Computed values

At the r2SCAN+rVV10 level, Cu2InS3 [Fdd2] shows a volume of 20 Å³/atom.

At the r2SCAN+rVV10 level, In4GeSb2Te [No. 121] shows a theoretical least direct gap of 0.13 eV and a theoretical band gap with spin-orbit coupling of 0.00 eV.

According to HSE06 hybrid DFT, LiDyW2O8 [No. 13] (remark: without LO-TO splitting) has a top optical phonon of 944 cm-1.

At the r2SCAN+U level, the (10-11) surface of NiTiF6 [R-3] shows a surface energy of 0.6 J/m2.

At the phonons at Γ and the response to a field (r2SCAN+U) level, TiGe2O6 [No. 136] (temperature: 900, bands: hse06, carriers: holes, doping: 19) shows a static permittivity, as AMSET was given it of 22.8 and a polar phonon's effective energy of 86 meV.

At the r2SCAN meta-GGA level, CaCu3Pt4O12 [Im-3] shows an energy of formation of -0.9 eV/atom.

At the strained cells' levels (r2SCAN, without spin-orbit coupling) level, Mg2CdSe3 [No. 36] (temperature: 900, bands: hse06, carriers: holes, doping: 19) shows a holes' deformation potential of 1.8 eV.

At the r2SCAN meta-GGA level, Gd3YO6 [No. 206] shows a density of 7.02 g/cm³, an energy above competing phases of 0 meV/atom and a cohesive energy of 7.08 eV/atom.